Simulation summary

Ru(CH₃C(CH₂)CH₃)Cl₃ on the Al termination of RuAl(100) was studied in rev-vdW-DF2, where its shortest bond from adsorbate Ru to surface Al equals 2.45 Å, its shortest bond from adsorbate Cl to surface Al equals 2.25 Å, its longest Ru-C bond length within the adsorbate equals 2.23 Å, its longest C-C bond length within the adsorbate equals 1.52 Å and its longest Ru-Cl bond length within the adsorbate equals 2.67 Å.